Simulation summary

a-InGaZnO4 model prepared by cooling at 270 K/ps, Zn atom (bonded to 4 O; 3.57 Å from the defect) at an O vacancy holding one H (charge +1; as H on metal; the missing O was bonded to 1 In, 1 Ga and 1 Zn; nearest metals Ga at 2.0 Å, In at 2.1 Å, Zn at 2.7 Å, In at 3.1 Å and Ga at 3.4 Å) by HSE06 on r²SCAN geometries (remark: such values missed their lab check; a learned potential made the glass; the sign means little, as η is near 1) => C_Q(⁶⁷Zn) 18.5 MHz
a-In-Zn-O (cation ratio In:Zn = 1:3), Zn atom (bonded to 4 O; 3.68 Å from the defect) at interstitial H (charge -1; as H on metal; nearest metals Zn at 1.8 Å, Zn at 1.9 Å, In at 2.1 Å, Zn at 2.9 Å and Zn at 3.0 Å) by r2SCAN meta-GGA (remark: such values missed their lab check; a learned potential made the glass; usually not the lowest form at this charge) => C_Q(⁶⁷Zn) 30.7 MHz, η_Q 0.63